## MoK3S4 [I-43m]
MACE-MPA-0 (machine-learned potential) results
softest optical mode frequency at q = 0 (negative if unstable): 41.69 cm^-1

## C16H30Si2 [P-1]
rVV10 results
softest optical mode frequency at q = 0 (negative if unstable): 46.14 cm^-1

## TlFeRuTa [F-43m]
PBEsol results
softest optical mode frequency at q = 0 (negative if unstable): 129.6 cm^-1

## Y2TiCu6 [P6/mmm]
PET-OMat-S (machine-learned potential) results
softest optical mode frequency at q = 0 (negative if unstable): 86.11 cm^-1

## TlBa2SbO6 [P4/mmm]
MACE-MPA-0 (machine-learned potential) results
softest optical mode frequency at q = 0 (negative if unstable): -40.37 cm^-1

## Y2IrPd3 [R-3m]
PBEsol results
softest optical mode frequency at q = 0 (negative if unstable): 40.89 cm^-1

## AgPt4Eu [F-43m]
PET-OMat-S (machine-learned potential) results
remark: not the ground state
softest optical mode frequency at q = 0 (negative if unstable): 46.54 cm^-1

## Ni7Co3 [Amm2]
EAM (force field) results
softest optical mode frequency at q = 0 (negative if unstable): 116.7 cm^-1

## In3LaMg4 [P4/mmm]
PET-OMat-S (machine-learned potential) results
softest optical mode frequency at q = 0 (negative if unstable): 45.03 cm^-1

## Sn2Cu4Te5S [Cm]
MACE-MPA-0 (machine-learned potential) results
softest optical mode frequency at q = 0 (negative if unstable): 20.11 cm^-1

## Mg2Zn3SSe4 [R3m]
PBEsol results
softest optical mode frequency at q = 0 (negative if unstable): 34.81 cm^-1

## AlGa3PSb3 [R3m]
PET-OMAD-S (machine-learned potential) results
softest optical mode frequency at q = 0 (negative if unstable): 36.52 cm^-1

## CrCa2As3 [P-1]
PBEsol results
softest optical mode frequency at q = 0 (negative if unstable): 67.75 cm^-1

## Cd2Ta3 [I4/mmm]
MACE-MPA-0 (machine-learned potential) results
remark: doubtful: it relaxed to a cell whose proportions differ from the given one's by over 8%
softest optical mode frequency at q = 0 (negative if unstable): 65.65 cm^-1

## Ca6STeSe4 [C2/m]
PET-MAD-S 1.6 (machine-learned potential) results
softest optical mode frequency at q = 0 (negative if unstable): 91.94 cm^-1

## RhAu4 [Immm]
PBEsol results
softest optical mode frequency at q = 0 (negative if unstable): 54.78 cm^-1

## Fe2Pt3Co2 [C2/m]
MACE-MPA-0 (machine-learned potential) results
softest optical mode frequency at q = 0 (negative if unstable): 62.83 cm^-1

## Cd4Ba3Ge2 [C2/m]
PET-MAD-S 1.6 (machine-learned potential) results
softest optical mode frequency at q = 0 (negative if unstable): 42.57 cm^-1

## Al3LaMg4 [P4/mmm]
PBEsol results
softest optical mode frequency at q = 0 (negative if unstable): 86.19 cm^-1

## TiTa2Si3C6 [P3m1]
PET-OMat-S (machine-learned potential) results
softest optical mode frequency at q = 0 (negative if unstable): 46.09 cm^-1

## C26H17F2NO4 [P-1], under 2 GPa pressure
HSE06+D3(BJ) results
remark: doubtful: the cell isn't fully relaxed
softest optical mode frequency at q = 0 (negative if unstable): 36.60 cm^-1

## Rb3TeO3F3 [R3]
PBEsol results
softest optical mode frequency at q = 0 (negative if unstable): 49.05 cm^-1
orientationally averaged electronic relative permittivity ε_r,∞: 2.541
n_∞ (orientational average): 1.594
birefringence Δn (n_e − n_o): -0.015

## Zn2HgCdS4 [I-42m]
MACE-MPA-0 (machine-learned potential) results
softest optical mode frequency at q = 0 (negative if unstable): 50.99 cm^-1

## C26H16Se2 [P2/c]
SevenNet-0+D3(BJ) (machine-learned potential) results
remark: doubtful: it relaxed to a cell whose proportions differ from the given one's by over 8%
softest optical mode frequency at q = 0 (negative if unstable): 25.60 cm^-1

## In4AlP3As2 [Imm2]
PET-OMAD-S (machine-learned potential) results
softest optical mode frequency at q = 0 (negative if unstable): 46.18 cm^-1

## TlNaCsPO4 [I-4]
MACE-MPA-0 (machine-learned potential) results
softest optical mode frequency at q = 0 (negative if unstable): -53.84 cm^-1

## UK2O4 [Cmmm]
HSE06 results
softest optical mode frequency at q = 0 (negative if unstable): 68.63 cm^-1

## Al3B5Sb5As3 [P3m1]
PET-OMAD-S (machine-learned potential) results
softest optical mode frequency at q = 0 (negative if unstable): 28.18 cm^-1

## Zn4Pb6Se4TeS5 [Pm]
PET-MAD-S 1.6 (machine-learned potential) results
softest optical mode frequency at q = 0 (negative if unstable): 25.47 cm^-1

## Sn3Ge3C2 [R3m]
PET-MAD-S 1.6 (machine-learned potential) results
softest optical mode frequency at q = 0 (negative if unstable): -25.70 cm^-1

## Ga3Cd3Si2SbO14 [P321]
SevenNet-0 (machine-learned potential) results
softest optical mode frequency at q = 0 (negative if unstable): -36.03 cm^-1

## Cs2PtC6N6 [P-31m]
PBEsol results
softest optical mode frequency at q = 0 (negative if unstable): 10.34 cm^-1
orientationally averaged electronic relative permittivity ε_r,∞: 2.239
n_∞ (orientational average): 1.496
birefringence Δn (n_e − n_o): 0.006
measured: Cs2PtC6N6 (phase not stated): refractive index 1.597 (single crystal, middle principal value)